First-principles data

Compound; Space group; Case; Functional; Net moment [μB/atom]
orthorhombic Ni2PtCo3Fe2; Pmmm; (001) biaxial strain, ε = -3%; AM05; 1.45